Simulation summary

interstitial H near the interface of amorphous Al2O3 on SnO(001), site in a-Al2O3 at 4.9 Å from interface no. 2, bound to 1 O in the +1 state and to 2 Al in the -1 state
functional: r2SCAN+rVV10
remark: one site in one model; one charge is only metastable; the same calculation in HSE06 missed its lab check
(+1/0) charge transition level above the VBM of SnO: 1.31 eV